- (11-20)-oriented ordered Sr0.5Ca0.5AuSn surface [P-3m1], film 7.2 angstroms in thickness: HSE12s electronic DOS in a window of about ±0.2 eV centered on the Fermi energy 0.406 states/eV per atom
- Pd6ZnIn5 [C2/m], (010) surface, 13.7 Å film: BEEF-vdW (remark: doubtful: the k-mesh, or the interpolation on it, may be too coarse) electronic DOS in a window of about ±0.2 eV centered on the Fermi energy 0.405 states/eV per atom
- PtSi2 [Pnnm], (100) surface, 11.3 Å film: HSE12+SOC electronic DOS in a window of about ±0.2 eV centered on the Fermi energy 0.291 states/eV per atom
- (010)-oriented NTiZr2 surface [Immm], film 6.1 angstroms in thickness: r2SCAN electronic DOS in a window of about ±0.2 eV centered on the Fermi energy 0.731 states/eV per atom
- Mg3Rh2Zn4 [C2/m]: HSE12s electronic DOS in a window of about ±0.2 eV centered on the Fermi energy 0.282 states/eV per atom
- (11-20)-oriented La4N2O surface [R-3m], film 3.6 angstroms in thickness: PBEsol electronic DOS in a window of about ±0.2 eV centered on the Fermi energy 1.266 states/eV per atom
- (101)-oriented GaGeNb4 surface [P4/mcc], film 8.0 angstroms in thickness: r2SCAN+SOC electronic DOS in a window of about ±0.2 eV centered on the Fermi energy 0.774 states/eV per atom
- LaPtAs [P-6m2], (11-20) surface, 10.8 Å film: N12 electronic DOS in a window of about ±0.2 eV centered on the Fermi energy 0.429 states/eV per atom
- Nb4RhTa3 [P4/mmm]: HISS electronic DOS in a window of about ±0.2 eV centered on the Fermi energy 0.779 states/eV per atom
- AgAlCu [I4mm]: r2SCAN+D3(BJ) electronic DOS in a window of about ±0.2 eV centered on the Fermi energy 0.213 states/eV per atom, mean magnitude of the group velocity on the Fermi surface 11.49 10⁵ m/s
- tetragonal triuranium silicide: HSE03 electronic DOS in a window of about ±0.2 eV centered on the Fermi energy 1.247 states/eV per atom
- MnFe5Al6 [Cmmm], (010) surface, 12.1 Å film: r2SCAN electronic DOS in a window of about ±0.2 eV centered on the Fermi energy 0.524 states/eV per atom, spin polarisation of the electronic states near the Fermi level -28.53 %, largest atomic spin magnetic moment 3.288 μB
- (110)-oriented NbW3 surface [Fm-3m], film 9.0 angstroms in thickness: r2SCAN electronic DOS in a window of about ±0.2 eV centered on the Fermi energy 0.656 states/eV per atom
- (101)-oriented MoNTa surface [P4/nmm], film 5.7 angstroms in thickness: r2SCAN+SOC electronic DOS in a window of about ±0.2 eV centered on the Fermi energy 0.685 states/eV per atom
- (100)-oriented NO5Sc5 surface [C2/m], film 9.4 angstroms in thickness: HSE06 electronic DOS in a window of about ±0.2 eV centered on the Fermi energy 0.255 states/eV per atom
- CuPd2Ta [I4/mmm]: BLYP electronic DOS in a window of about ±0.2 eV centered on the Fermi energy 0.541 states/eV per atom, mean magnitude of the group velocity on the Fermi surface 2.753 10⁵ m/s
- Pt5Ni4 [C2/m], (100) surface, 8.0 Å film: r2SCAN+rVV10 electronic DOS in a window of about ±0.2 eV centered on the Fermi energy 0.806 states/eV per atom, spin polarisation of the electronic states near the Fermi level -44.59 %, largest atomic spin magnetic moment 1.138 μB
- Co4Rh [R-3m]: r2SCAN electronic DOS in a window of about ±0.2 eV centered on the Fermi energy 0.873 states/eV per atom, spin polarisation of the electronic states near the Fermi level -68.15 %, largest atomic spin magnetic moment 1.973 μB
- zeta′-Au5Sn: HISS electronic DOS in a window of about ±0.2 eV centered on the Fermi energy 0.210 states/eV per atom
- (11-20)-oriented Cd2Th surface [P6/mmm], film 12.5 angstroms in thickness: BEEF-vdW (remark: doubtful) electronic DOS in a window of about ±0.2 eV centered on the Fermi energy 0.980 states/eV per atom
- (010)-oriented HgPSbSn3 surface [P21/m], film 6.0 angstroms in thickness: GAM electronic DOS in a window of about ±0.2 eV centered on the Fermi energy 0.242 states/eV per atom
- Cu2PdSc2, film with its surfaces parallel to the (110) planes, thickness: approx. 12 Å, indexing: ordered cell, substitution: Ag for outermost Cu: PBEsol electronic DOS in a window of about ±0.2 eV centered on the Fermi energy 0.604 states/eV per atom
- (010)-oriented C5Hf6O surface [C2/m], film 4.9 angstroms in thickness: r2SCAN electronic DOS in a window of about ±0.2 eV centered on the Fermi energy 0.606 states/eV per atom
- ordered Zr2CTe0.5Se0.5 [P-6m2]: HSEsol electronic DOS in a window of about ±0.2 eV centered on the Fermi energy 0.179 states/eV per atom